When a (111) slab of cubic potassium hexabromoplatinate (18.3 Å film) is calculated with HSE06@PBE, the theoretical smallest direct gap is 2.258 eV.
We ran SevenNet-l3i5 (machine-learned potential) on PtCu<sub>5</sub> (P-3m1) and found that its volume is 12.8 Å³/atom.
We ran GGA-PBE on a neutral Ta-on-Mo antisite (next to 8 Al, 3 Cu and 1 Mo) in TaMo2Cu2Al6 (Cm) (33-atom cell) and found that its density of states within about 0.4 eV of the Fermi level is 0.461 states/eV per atom.
When a (11-20) slab of greenockite (cadmium sulphide) (8.3 Å film) is calculated with BLYP, the theoretical smallest direct gap is 1.845 eV. Experiment gives bulk CdS (hexagonal, P63mc) a band gap of 2.42 eV.
When strontium nitride fluoride (Sr<sub>2</sub>NF) (R-3m) is calculated with PBE0@PBE, the theoretical smallest direct gap is 3.302 eV.
When ordered GaP<sub>0.8</sub>Sb<sub>0.1</sub>As<sub>0.1</sub> (Pm) is calculated with RPBE, the hole mass (harmonic mean over directions) is 0.206 m_e.
We ran GGA-PBEsol on the (100) surface of FePtPd2Ni2 (C2) (8.7 Å film) and found that its mean distance to the nearest neighbour is 2.525 Å, its distance between the film's outermost nuclei is 6.636 Å and its shortest distance between two atoms is 2.465 Å.
When SnPtSe<sub>4</sub> (P2/m) is calculated with r²SCAN+rVV10, the volume is 23.8 Å³/atom.
We ran HSE on a (11-20) slab of NaSnN (P6<sub>3</sub>mc) (5.0 Å film) and found that its theoretical smallest direct gap is 1.034 eV.
We ran r²SCAN on V<sub>Cu</sub><sup>×</sup> in copper (Cu) (27-atom cell, from the pure elements) and found that its formation energy is 1.06 eV. Measurements on Cu (Fm-3m) find a vacancy formation energy of 1.29 eV (monovacancy).
We ran PBE+D3 on a (100) slab of GaB<sub>2</sub>As<sub>3</sub> (Imm2) (7.2 Å film) and found that its ionization potential is 5.02 eV.
We ran GGA-PBE on a (010) slab of PtNiGeSi (P2<sub>1</sub>/m) (3.6 Å film) and found that its surface energy is 1.01 J/m2.
We ran GGA-PBEsol on a (100) slab of VNbO<sub>4</sub> (I-4m2) (3.9 Å film) (remark: doubtful: it includes the strain energy of another functional's geometry) and found that its surface energy is 0.71 J/m2.
We ran DFT-LDA on a (100) slab of Al<sub>3</sub>P<sub>2</sub>As (Pmn2<sub>1</sub>) (3.9 Å film) and found that its surface energy is 0.86 J/m2.
When PdPtSTe (R3m) is calculated with PET-OMat-S (machine-learned potential) (remark: doubtful: it includes the strain energy of another functional's geometry), the formation energy is -0.24 eV/atom.
We ran GGA-PBEsol on a sheet of As2S3 and found that its electron affinity is 3.41 eV.
We ran LAK on ordered Hf<sub>0.25</sub>Ti<sub>0.75</sub>N (Cmmm) and found that its density of states within about 0.4 eV of the Fermi level is 0.391 states/eV per atom.
We ran PW91 on Ag<sub>Ti</sub> (site 2 of 2) in WTi<sub>4</sub>C<sub>5</sub> (R-3m) (25% Ag) and found that its density of states within about 0.4 eV of the Fermi level is 0.444 states/eV per atom.
We ran rigid-ion Morse (force field) on ordered Si<sub>0.75</sub>Ge<sub>0.25</sub>O<sub>2</sub> (P3) and found that its volume is 17.6 Å³/atom.
We ran GGA-PBE on V<sub>C</sub><sup>×</sup> (next to 1 Si) in ordered Ge<sub>0.5</sub>SiSn<sub>0.5</sub>C (P3m1) (24-atom cell, from the pure elements) and found that its formation energy is 0.66 eV.
We ran GGA-PBEsol on a (110) slab of BeCoNiGe (F-43m) (5.8 Å film) and found that its magnetic moment is 0.00 μB/atom.
When Ca<sub>4</sub>PSbO (I4mm) is calculated with GGA-PBEsol, the lattice constant a is 4.521 Å, the lattice constant c is 15.88 Å, the density is 3.367 g/cm³, the mean distance to the nearest neighbour is 2.564 Å and the mean distance from P to its 9 nearest neighbours is 3.099 Å.
We ran PW91 on a sheet of HfZrV2S8 and found that its theoretical band gap is 0.00 eV.
We ran GGA-PBE on Mo<sub>Sb</sub> in Sb<sub>2</sub>AsPO<sub>10</sub> (C2) (1 in 4) and found that its lattice constant a is 6.911 Å, its lattice constant b is 8.446 Å, its lattice constant c is 7.254 Å, its mean distance from the doped site to its 6 nearest neighbours is 1.972 Å and its change in volume per atom is 1.047 %.